Simulation summary

compound  space group  system  functional  remark  result
TiS3  Cmcm  -  HSE06+D3  -  average electron effective mass 0.72 m_e
La2Ir4AsP3  P-4m2  Ga at the As position, 1 in 4  PET-OMAD-S (machine-learned potential)  -  substitution energy E_sub -0.1 eV
BaIrNiAs2  I-4m2  -  HSE06  -  density of states N(E) averaged over approximately E_F ± 0.2 eV 0.608 states/eV per atom
RuRhAl2  P4/mmm  -  HSE06  -  calculated E_gap 0.0 eV
HfNi6Ge6  P6/mmm  (10-11) face, 3.8 Å film  r2SCAN  -  density of states N(E) averaged over approximately E_F ± 0.2 eV 0.980 states/eV per atom
Mn2Al3Si2  Cm  -  MGGAC  -  density of states N(E) averaged over approximately E_F ± 0.4 eV 0.436 states/eV per atom; near-E_F spin polarization -2.84 %; highest spin moment of any atom 0.044 μB
ScBiS2  C2/c  (010) surface, 9.1 Å film  r2SCAN  -  average distance from each atom to its closest neighbor 2.568 angstrom; slab thickness between the outermost nuclei 7.577 angstrom; shortest interatomic distance d_min 2.449 angstrom
ScTlIn2Cl6  R3  Zn at the Tl position, 1 in 4  DD-r2SCANH  doubtful  calculated largest eigenvalue gap in the neighborhood of the Fermi level 2.162 eV
La2NiN2  I4/mmm  neutral Ni-site vacancy, 25-atom cell  r2SCAN  -  average outward relaxation of the first-neighbor shell around the defect 0.188 angstrom; maximum host-atom displacement 0.188 angstrom
CaAg2ZnF8  C2/m  -  r2SCAN+D3(BJ)  -  density of states N(E) averaged over approximately E_F ± 0.4 eV 0.408 states/eV per atom
Mn3ReO6  P21/c  (010) face, 5.2 Å film  PBEsol  not the ground state  vacuum work function 4.7 eV
CdZn2O3  Cmc21  -  MACE-MPA-0 (machine-learned potential)  -  atomic volume 14 Å³ per atom
CdBiS2Cl  C2/m  (010) face, 7.9 Å film  HSE06  -  calculated lowest direct band-gap energy E_dir 2.947 eV
CaScPt2Al  I-4m2  (100) surface, 8.3 Å film  rev-vdW-DF2  doubtful: it includes the strain energy of another functional's geometry  surface energy per unit area 1.3 J m⁻²
Hf3Ge2  P4/mbm  Mn at the Ge position, 1 in 12  r2SCAN  -  substitution energy E_sub 2.1 eV
Rh2AgGa2  P4/mbm  (100) surface, 3.5 Å film  HSEsol  -  calculated E_gap 0.0 eV
TiMn2Pt  P4/mmm  Mo at the Ti position, 1 in 8  r2SCAN  -  a 3.876 angstrom; unit-cell edge length c 3.915 angstrom; avg. dopant–NN distance (12 neighbors) 2.745 angstrom; change in cell volume per atom -0.336 %
ZrMoSi  Pnma  -  mBEEF  doubtful: it includes the strain energy of another functional's geometry  heat of formation -0.7 eV/atom
MnAgIn2Se4  I-42m  -  r2SCAN  doubtful: it includes the strain energy of another functional's geometry  heat of formation -0.6 eV/atom
CdGeO3  C2/c  (001) surface, 10.5 Å film  r2SCAN+D3(BJ)  doubtful: it includes the strain energy of another functional's geometry  surface energy per unit area 1.1 J m⁻²
Fe11Si5  Pm-3m  Bi at the Si position (site 3 of 3), 20% Bi  optB88-vdW  -  density of states N(E) averaged over approximately E_F ± 0.4 eV 0.846 states/eV per atom; near-E_F spin polarization 21.13 %; net spin magnetization integrated over the cell 13.54 μB; highest spin moment of any atom 2.653 μB
Au6Cu2Ga  C2/m  neutral Cu-site vacancy, 36-atom cell, from the pure elements  PBEsol  -  formation enthalpy 0.4 eV
YNi2Cu  R-3m  -  PBEsol  -  density of states N(E) averaged over approximately E_F ± 0.2 eV 0.522 states/eV per atom; mean carrier speed at the Fermi energy 4.537 10⁵ m/s
Ta4CuGa  I422  neutral Ta-on-Ga antisite, 24-atom cell, from the pure elements  PBEsol  -  formation enthalpy 2.8 eV
InBi (indium monobismuthide)  P4/nmm  Re at the In position, 6.25% Re  HSE06  -  density of states N(E) averaged over approximately E_F ± 0.4 eV 0.368 states/eV per atom
Na4C4P3N  Fmm2  -  PBEsol  -  atomic volume 20 Å³ per atom
BaHfSe3  Cmcm  (001) face, 10.4 Å film  HLE16  -  calculated lowest direct band-gap energy E_dir 1.521 eV
HfCuGeSi  P4/nmm  (100) surface, 11.1 Å film  PBEsol  -  density of states N(E) averaged over approximately E_F ± 0.2 eV 0.463 states/eV per atom
Be2Hf  P6/mmm  (11-20) face, 5.6 Å film  MACE-MPA-0 (machine-learned potential)  -  surface energy per unit area 2.1 J m⁻²
Ta4Ir5  I4/mmm  Cu substituting for Ir (next to 6 Ir and 6 Ta), 1 in 15  r2SCAN  -  density of states N(E) averaged over approximately E_F ± 0.4 eV 0.629 states/eV per atom
CoPt2Cu2  R-3m  -  r2SCAN  without LO-TO splitting  maximum zone-center phonon frequency (no LO-TO splitting) 256 1/cm
Zn2CuAl2Te6  P1  -  r2SCAN  -  atomic volume 30 Å³ per atom